DFT results

cubic Cr3Cu (Pm-3n) by SevenNet-0 (machine-learned potential) → formation energy 0.1 eV per atom
trigonal MgYCuP2 (P3m1) by RPA@r2SCAN → formation energy -1.1 eV per atom
tetragonal ordered KAu2As0.5P0.5 (I-4), (1,1) superlattice by HSE06 (remark: doubtful) → formation energy -0.4 eV per atom
cubic TiTcPdAl (F-43m) by PET-OMat-S (machine-learned potential) → formation energy -0.6 eV per atom
tetragonal W2Rh4CuNi (P4/mmm), (1,1) superlattice by AM05 (remark: doubtful: it includes the strain energy of another functional's geometry) → formation energy -0.2 eV per atom
monoclinic ordered Zn0.5Cd0.5S0.5Se0.25Te0.25 (C2), (1,1) superlattice by PBEsol → formation energy -0.6 eV per atom
trigonal YLuAg2Te4 (P-3m1), (1,1) superlattice by HSE06 → formation energy -1.1 eV per atom
Pd2AgSn (Fm-3m) by r2SCAN → formation energy -0.4 eV per atom
Zr4CoRh (P4/mmm), 1 + 1 superlattice by MACE-MPA-0 (machine-learned potential) → formation energy -0.4 eV per atom
monoclinic ordered GaP0.5As0.5 (Cm) by PBEsol → formation energy -0.3 eV per atom
tetragonal NiSiGe (P4/mmm), (2,2) superlattice by PBEsol → formation energy -0.3 eV per atom
Pb3SnSe4 (Pmm2) by PBEsol → formation energy -0.5 eV per atom
rhombohedral cadmium cyanamide (R-3m) by r2SCAN → formation energy 0.0 eV per atom
orthorhombic Na2ZnFeF6 (Amm2), (2,2) superlattice by PBEsol → formation energy -2.3 eV per atom
monoclinic Ni6CuAu (P2/m), (1,1) superlattice by r2SCAN (remark: doubtful: it includes the strain energy of another functional's geometry) → formation energy 0.1 eV per atom
tetragonal LaAg2Pb2 (I4/mmm) by PBEsol → formation energy -0.2 eV per atom
trigonal ordered GaTe0.25Se0.25S0.5 (P3m1), (2,2) superlattice by LDA (remark: doubtful: it includes the strain energy of another functional's geometry) → formation energy -0.5 eV per atom
orthorhombic Ni4Au (Immm) by r2SCAN (remark: doubtful: it includes the strain energy of another functional's geometry) → formation energy 0.1 eV per atom
Mg5Cd5Y2 (Pmmm), 1 + 1 superlattice by r2SCAN+rVV10 (remark: doubtful: it includes the strain energy of another functional's geometry) → formation energy -0.2 eV per atom
Ba3Ca3S5 (C2/m), 2 + 2 superlattice by PBEsol → formation energy -1.9 eV per atom
rhombohedral silver indium sulfide (R3m) by MACE-MPA-0 (machine-learned potential) → formation energy -0.4 eV per atom
monoclinic V2Rh (C2/m) by r2SCAN → formation energy -0.3 eV per atom
hexagonal TiCuAu (P6/mmm), (1,1) superlattice by HSE06 (remark: doubtful: it includes the strain energy of another functional's geometry) → formation energy -0.1 eV per atom
monoclinic TiRh2 (C2/m) by PBEsol → formation energy -0.7 eV per atom
MoWFe2Pt4 (P4/mmm), 1 + 1 superlattice by r2SCAN → formation energy -0.3 eV per atom
CoNiAlSi2 (P2/c), 2 + 2 superlattice by r2SCAN → formation energy -0.5 eV per atom
tetragonal YSc2Pd3 (P4/mmm) by r2SCAN → formation energy -0.9 eV per atom
tetragonal ordered Mg0.5Cd0.5Te0.5Se0.5 (P4mm), (2,2) superlattice by PBEsol → formation energy -0.7 eV per atom
ScTiCuAl3 (P-6m2), 2 + 2 superlattice by HSE06 (remark: doubtful: it includes the strain energy of another functional's geometry) → formation energy -0.4 eV per atom
MnFe2 (Fmmm) by SCAN (remark: doubtful: it includes the strain energy of another functional's geometry) → formation energy 0.1 eV per atom
hexagonal Cu3In (P6_3/mmc) by SevenNet-0 (machine-learned potential) → formation energy 0.0 eV per atom
tetragonal MgNbFeCo (P4/mmm), (2,2) superlattice by MACE-MPA-0 (machine-learned potential) → formation energy 0.0 eV per atom